Computed values

Q: What does r2SCAN on r2SCAN+rVV10 geometries give for an O atom (bonded to Mo) of intact adsorbed MoOCl4 on dehydrated amorphous SiO2 with strained, exposed Si sites and 1.4 free OH/nm² (0.69 nm⁻² coverage) (remark: one small patch, and a learned potential made the glass; the surface is metastable, as it has a lower form; at best metastable, as a reacted form is lower; less sure, as electrons probably drifted into a level that the hole pulls down)?
A: The QTAIM charge of O in the presence of the core hole, including the hole's charge is -0.45 e and the change in adsorbate Bader electron population from the ground state to the core-hole state (overestimates electron transfer) is 0.28.

Task: estimate the r2SCAN with semicore states result for an O atom (bonded to 1 In and 2 Ga at 1.83 to 2.13 Å) in amorphous InGaZnO4 (quenched structure 7, no defects) (remark: such values missed their lab check; a learned potential made the glass).
Answer: C_Q(¹⁷O) 5.19 MHz

Task: estimate the RPBE//rev-vdW-DF2 result for CH3CHCH* → CH3CCH* + H* on Mo(111).
Answer: E_a from the adsorbed reactant 0.70 eV

Q: What does PBE0-D3(BJ) give for gaseous NbF4(hmds) (hmds: bis(trimethylsilyl)amido)?
A: The electric dipole moment is 4.87 D, the energy of the highest-lying occupied molecular orbital is -8.13 eV, the calculated HOMO-LUMO energy gap is 6.00 eV, the zero-point vibrational energy is 627.9 kJ/mol, the standard entropy S° at 298 K is 635 J/(mol K) and the harmonic wavenumber of the strongest infrared band is 870 cm^-1.

Task: estimate the ωB97M-V//PBE0-D3(BJ) result for the gas-phase reaction ReBr2 → ReBr + Br (remark: a ground state's spin is unsure).
Answer: bond dissociation enthalpy at 298 K 378.4 kJ/mol, reaction Gibbs free energy at 298 K and 1 bar 341 kJ/mol, reaction Gibbs free energy at 500 K and 1 bar 313 kJ/mol and reaction Gibbs free energy at 700 K and 1 bar 285 kJ/mol

Task: estimate the HSE result for N_i in Pb2ZrTiO6 (R3m, no. 160) (remark: a lower state may be missing; this method missed its lab check on levels).
Answer: zero-phonon line for electron capture in charge state 0 2.19 eV, reorganisation energy λ for electron capture by a centre of charge 0 1.06 eV, mean phonon energy of the q → q − 1 electron-capture transition with q = 0 71 meV, classical barrier for electron capture by multiphonon emission at a center of charge 0 0.30 eV, emission maximum assuming radiative electron capture by a center of charge 0 1.13 eV and 300 K emission peak width (FWHM) for capture of a CBM electron by the 0 charge state 0.69 eV

Q: What does r2SCAN+rVV10 give for the reaction Ge2H6(g) → GeH3* + GeH3* (dissociative adsorption) at neighbouring atoms of two dimers in one row (bare Si and bare Si) on otherwise hydrogen-terminated Si(001) 2x1 surface (2.36 nm² simulation cell)?
A: The distance between Ge and Si at the transition state, the shorter of two bonds the reaction forms is 2.83 Å, the distance between Ge and Si at the transition state, the longer of two bonds the reaction forms is 3.05 Å, the d(Ge–Ge) at the TS (bond cleaved) is 2.52 Å and the ν_i(TS), lower bound is 104 cm^-1.

Q: What does HSE give for Nb_Si in beta-Si3N4 (spin-polarized, total moment 0 μB at charge state -3 and 1 μB at charge state -4, not the lowest-energy structure but a metastable one at charge state -3) (remark: one charge is never the lowest (negative U); an unsure charge correction; such barriers missed their lab check, and real ones can be far lower)?
A: The classical barrier to electron trapping by the defect in charge state -3, from configuration-coordinate curves is 0.00 eV and the non-radiative electron-capture barrier by Marcus theory, starting from charge state -3 is 0.00 eV.

Task: estimate the LAK + a Boltzmann-Landauer line model result for a polycrystalline fcc Au interconnect line with no liner (trench twice as deep as wide, 295 K, diffuse walls, grains as long as the conductor is wide) (remark: not checked against measurements; some of the line model's inputs missed their lab checks; the functionals differ widely on the bulk resistivity; the grain boundaries' resistance may not be converged; the grain boundaries' resistance may depend on the cell).
Answer: line resistance per unit length at 8 nm trench width 1220 Ω/μm, line resistance per unit length at 10 nm trench width 669 Ω/μm, line resistance per unit length at 15 nm trench width 232 Ω/μm, line resistance per unit length at 20 nm trench width 112 Ω/μm and line resistance per unit length at 50 nm trench width 12.7 Ω/μm

Q: What does r2SCAN on HSE06 geometries give for Al_Si-V_C in 4H-SiC (4H polytype, charge 0, spin 1/2, on the hexagonal site of C and the quasi-cubic site of Si, about Cs symmetry, nucleus: Si with 4 C at 1.88 to 1.89 Å, 3.04 Å from the atom with the most spin, mean of 2 alike) (remark: the isotropic part lacks core polarization)?
A: The ²⁹Si Fermi contact term is -23.1 MHz and the ²⁹Si anisotropic hyperfine parameter b (with A∥ = a + 2b) is -1.95 MHz.

Task: estimate the PBE0-D3(BJ)//ωB97X-D3(BJ) result for the gas-phase dissociative electron attachment e⁻ + SiH2Et2 → SiH2Et + C2H5⁻ (remark: not checked against measurements).
Answer: E_th (thermochemical, 0 K) 3.86 eV

Q: What does rev-vdW-DF2//r2SCAN+rVV10 give for the reaction Ta(NMe2)5 → C10H29N5Ta* + H* (by C-H scission; Ta(NMe2)5 = pentakis(dimethylamido)tantalum) at a full inhibitor layer of acetic acid (bound by AcOH → C2H3O2* + ½ H2; 6.7 per nm²), less one molecule per cell, on clean Cu(111) surface (1.48 nm² periodic slab model) (remark: not checked against measurements; the inhibitors move aside, over an unknown barrier)?
A: The energy of the transition state with respect to the separated reactants is 1.32 eV, the activation barrier from the adsorbed state is 1.97 eV, the increase in TS energy caused by the inhibitor, relative to the uninhibited surface, each at its best site is 1.65 eV and the reaction energy before product desorption, relative to the separated reactants is -0.18 eV.

Q: What does B2GP-PLYP-D3(BJ)//ωB97X-D3(BJ) give for gaseous MoO2MeCl (name: chloro(methyl)dioxomolybdenum) (remark: not checked against measurements)?
A: The adiabatic IE with rearrangement upon ionization is 9.55 eV, the E(neutral) − E(anion) with both at the neutral equilibrium geometry is 1.22 eV, the adiabatic electron affinity EA_ad is 1.93 eV and the VDE of the anion is 2.27 eV.

Task: estimate the r²SCAN result for crystalline silicon (Fd-3m) with 2.3×10²⁰ cm⁻³ of gallium impurities occupying 0.463% of the lattice sites (non-SOC calculation, ordered array of neutral impurities, host at its undoped r2SCAN lattice constants) (remark: not checked against measurements).
Answer: depth of the Fermi level below the VBM 0.111 eV and E_C − E_F 0.855 eV

Q: What does PBE0-D3(BJ) on r2SCAN+rVV10 geometries give for one H2O molecule in amorphous SiO2 network averaging 1/6 OH group per Si atom (model stoichiometry Si36O75H6) (at the bottleneck of one simulation cell, within a ring of 7 Si and 7 O, centered 2.04 Å from the nearest atom of the unperturbed glass, shortest contact H···O 1.97 Å) (remark: not checked against measurements; the glass is a bond-switching model)?
A: The percolation barrier for permeation through the glass, measured from the free gas is 0.20 eV and the bottleneck energy of the easiest diffusion path through the glass, relative to the most stable site is 0.89 eV.

Task: estimate the PBEsol on rescaled r2SCAN geometries result for a suspended (111)-oriented film, 0.78 nm in thickness, of RuAl (Pm-3m, no. 221) (9 atomic layers thick, Al-terminated top and bottom, top side covered with 6.5 ordered N adatoms per nm², current in the [1-21] direction at 300 K) (remark: not checked against measurements).
Answer: width-normalized ballistic conductance at ΔE_F = -0.2 eV 5.90 G₀/nm, width-normalized ballistic conductance at ΔE_F = -0.1 eV 5.08 G₀/nm, width-normalized ballistic conductance at ΔE_F = +0.1 eV 4.02 G₀/nm and width-normalized ballistic conductance at ΔE_F = +0.2 eV 4.35 G₀/nm

Q: What does RPBE give for Pt_Ru-V_Ru in hexagonal close-packed Ru (ground-state configuration along the migration path) (remark: a rival form or path lies close; the same calculation in PBEsol missed its lab check)?
A: The relaxation volume is -2.4 Å³.

Q: What does r2SCAN on r2SCAN+rVV10 geometries give for a free-standing (010) slab of polar orthorhombic (Pca21) HfO2 with 6 cation layers (polar axis along c, under -3% biaxial strain, clean surfaces) (remark: not checked against measurements)?
A: The E_surf (mean of both faces, relative to the equally strained crystal) is 2.06 J m-2, the ΔE vs. unstrained bulk m-phase (P21/c) is 691.7 meV per cation, the bulk energy change from the unstrained monoclinic (P21/c) phase to the parent crystal at the slab's strain is 160.5 meV per cation and the magnitude of the vacuum-level offset between the two faces is 0.00 eV.

Task: estimate the harmonic transition-state theory on optB88-vdW//rev-vdW-DF2 result for the elementary step *NO → *N + *O on Rh(211) (remark: the same calculation in rev-vdW-DF2 missed its lab check on barriers).
Answer: log10(k_f/s⁻¹) at 200 °C 6.2, log10(k_f/s⁻¹) at 300 °C 7.2, log10(k_f/s⁻¹) at 400 °C 7.9 and log10 of the reverse reaction rate per site in s⁻¹ at unit coverages and 300 °C -1.4

Q: What does r2SCAN+rVV10 give for Ga-doped layered hexagonal Al0.67Sc0.33N (8.33% of cation sites, layers held flat) (lattice-matched in plane to wurtzite (0001), biaxially strained by -2%, one SQS supercell (Al28Sc16Ga4N48))?
A: The volume per cation is 20.58 Å³, the c-to-a ratio is 1.449 and the in-plane film stress, averaged over the two in-plane directions (tensile > 0) is -38.7 GPa.

Q: What does r2SCAN+rVV10//rev-vdW-DF2 give for I atom transfer from adsorbed SiICH3 to the Si-terminated C54-TiSi2(111) surface, leaving SiCH3* (remark: the same calculation in rev-vdW-DF2 missed its lab check)?
A: The E_a from the adsorbed reactant is 0.38 eV.

Q: What does r2SCAN-D4//ωB97X-D3(BJ) give for the ionizing collision of an electron with a free MoOCl(OH) molecule producing MoCl(OH) + O⁺ + 2e (remark: not checked against measurements)?
A: The E_th (thermochemical, 0 K) is 20.50 eV.

Q: What does LDA give for (Ga, Sb) co-doped rutile TiO2 with 2 Ga and 2 Sb on Ti sites in 8 formula units (lowest arrangement found, stress-free, space group Cmmm, the ideal rutile cell's axes a ≤ b, single domain at 0 K and fixed strain) (remark: the same calculation in r2SCAN+rVV10 missed its lab check; undoped rutile TiO2 comes out much too soft)?
A: The mean static relative permittivity is 42.9, the static dielectric constant ε_0 in the a direction is 25.0, the ε_b(0) is 25.0 and the static ε_r along c is 78.8.

Task: estimate the r2SCAN+rVV10 result for Au adatom on a free-standing h-BN monolayer with a 21.8° 5-7 grain boundary with B-B bonds (remark: not checked against measurements; from below, a trap on the path costs more to leave).
Answer: top-to-bottom penetration barrier (E_b) from the as-landed adsorbed state 4.58 eV and out-of-plane diffusion barrier across the sheet from the bottom side, from the landing site 3.92 eV

Q: What does HSE give for N_i in monoclinic ZrO2 (P21/c, no. 14) (charge 0, spin 1/2, about C1 symmetry, nucleus: O with 1 N at 1.38 Å and 3 Zr at 2.18 to 2.35 Å, 1.38 Å from the atom with the most spin) (remark: this charge is never the stable one)?
A: The ¹⁷O isotropic hyperfine coupling constant is -21.5 MHz, the ¹⁷O anisotropic HFCC A_aniso (A∥ = A_iso + 2A_aniso) is -37.7 MHz, the ¹⁷O C_Q is -9.44 MHz, the quadrupole asymmetry parameter is 0.29, the Voronoi spin population of the atom is 0.201 electrons and the s-orbital spin population in the atom's PAW sphere is 0.004 electrons.

Q: What does CCSD(T)//ωB97X-D3(BJ) give for the gas-phase ion-pair formation e⁻ + Ni(CNMe) → Ni⁺ + CNMe⁻ (as loosely held pieces) + e⁻ (CNMe: methyl isocyanide) (remark: not checked against measurements; some of this molecule's thresholds have a large triples correction)?
A: The E_th (thermochemical, 0 K) is 9.75 eV.

Q: What does r2SCAN+rVV10 give for the reaction Si-C + HCl → Si-Cl + H-C of one molecule with one Si-C bond in non-crystalline SiCN hydrogenated to 39 at.% H (cell formula Si36N22C28H54) (on average for 3 bonds taken as representative) (remark: this method missed its lab check on reaction energies; the glass is a bond-switching model; many such bonds gave no path)?
A: The reaction energy relative to the gas-phase molecule and the pristine glass (negative = exothermic) is 0.37 eV.

Q: What does RPBE on r2SCAN+rVV10 geometries give for a short-circuited TaN(111)/GaN(0001)/TaN(111) capacitor with a wurtzite film and Ta-terminated electrodes (film with 8 cation planes, rocksalt TaN coherently strained to it, no domain walls) (remark: not checked against measurements; an interface reacted; a band edge is near the Fermi level in r2SCAN+rVV10, so carriers may spill into the film)?
A: The through-thickness electric field in the film (positive along P, negative against it) is -2.4 MV/cm.

Q: What does PBEsol ΔSCF on r2SCAN+rVV10 geometries give for a Cl atom (in Cl3Hf; bonded to Hf) of the adsorbed product of the step O-H* + HfCl4 → O-HfCl3* + HCl on (0001) face of hexagonal-phase La2O3 after hydroxylation, with OH at an areal density of 10.0 nm⁻² (0.83 nm⁻² coverage) (remark: its lab check passed, but had no case like this; one of several forms of this termination; the surface is metastable, as it has a lower form; the product may have lower forms; a little less sure, as it converged slowly)?
A: The chlorine 2p3/2 ionisation energy referred to the adsorbate-free surface's vacuum level after calibration against a single measured line is 201.98 eV.

Task: estimate the r2SCAN+rVV10 result for lone Re atom on a substrate-free pristine 1T-PtS2 single layer (at the minimum-energy position).
Answer: distance of the atom from the monolayer mid-plane 0.53 Å, Bader charge of Re 1.22 e, local magnetic moment on the Re atom from Hirshfeld partitioning 0.47 μ_B, net magnetic moment (spin) 1 μ_B, shortest Re-S distance 2.21 Å and shortest Re-Pt distance 2.54 Å

Q: What does LAK ΔSCF on r2SCAN geometries give for an O atom (neighbours Zn at 1.87 Å (which has 4 O), Zn at 1.91 Å (4 O), In at 2.03 Å (5 O); 3.4 Å from the defect) at an O vacancy holding one H (charge -1; as H on metal; the missing O was bonded to 2 In and 2 Zn; nearest metals Zn at 2.0 Å, In at 2.1 Å, In at 2.3 Å, Zn at 2.4 Å and Ga at 2.7 Å) in amorphous indium gallium zinc oxide with an atomic ratio of In:Ga:Zn = 2:1:2 (remark: not checked against measurements; a learned potential made the glass; it may ionize in a larger cell; metals trap two of the electrons, and in HSE06 such forms are almost never as stable as charge +1; without the cell's charged background, about 0.2 eV higher per unit of positive charge)?
A: The O 1s core-level shift (CLS) from the mean O binding energy in the pristine film is -0.63 eV.

Task: estimate the r2SCAN on r2SCAN+rVV10 geometries result for the reaction Si-CH3 + NH3 → Si-NH2 + CH4 of one molecule with one Si-CH3 bond in porous OSG low-k dielectric (SiCOH) with Si:CH3 = 3:2 (represented by Si27C18O45H54) (at one 1.84 Å bond picked for a low transition state and for a low product, with the attacked Si bonded to 3 O and 1 C, and the leaving C to 3 H and 1 Si at angles of 111°, 111° and 111° to the bond) (remark: barely checked against measurements; the glass is a bond-switching model; probably about 0.2 eV too low, to judge by coupled cluster on molecules).
Answer: ΔE‡ (relative to the separated gas molecule and glass) 2.12 eV and E_TS − E(lowest state of the molecule beside the bond) 2.36 eV